Computed values

compound, space group, theory, remark, result
ZrPbTeSe6, Cm, r2SCAN, -, VRH shear modulus G 11.53 GPa; Young's modulus E in the Hill approximation 29.14 GPa; maximum zone-centre phonon frequency ω_max of the modelled cell 228.3 1/cm; ν_VRH 0.264; polycrystalline longitudinal elastic wave velocity v_l 2.489 km/s; v_t (polycrystal) 1.409 km/s
HfTaSi, Fmmm, LDA, -, D(E) averaged from about 0.2 eV below to about 0.2 eV above E_F 0.531 states/eV per atom; relative energy E_rel (reference: P4/nmm structure) -2.28 meV/atom
NaBeSb, P63/mmc, DD-r2SCANH, -, calculated smallest direct gap 2.346 eV
Cu2InAlS4, I-42m, PET-OMAD-S (machine-learned potential), without LO-TO splitting, highest Γ-point phonon frequency 445 1/cm
Ti6CN5, P-6m2, r2SCAN, -, maximum site-projected spin moment 0.595 μB
Ba2AuInO4, P4/mmm, MACE-MPA-0 (machine-learned potential), -, volume per atom 19 Å³ per atom
NbTa2C2, R-3m, r2SCAN+SOC, -, D(E) averaged from about 0.2 eV below to about 0.2 eV above E_F 0.297 states/eV per atom
SrCaSb, I4/mmm, PET-OMat-S (machine-learned potential), -, volume per atom 35 Å³ per atom
Si3Ge3N8, R-3m, r2SCAN+rVV10, -, electron band mass 0.37 m₀
Co5Ni, P4/mmm, PBEsol, -, v_t (polycrystal) 3.581 km/s; θ_D from elastic constants 544.6 K
Ba2LuFeO6, Fm-3m, PBEsol, not the ground state; without LO-TO splitting, highest Γ-point phonon frequency 711 1/cm
CaZn4O5, I4/mmm, rigid-ion Morse (force field), -, volume per atom 10 Å³ per atom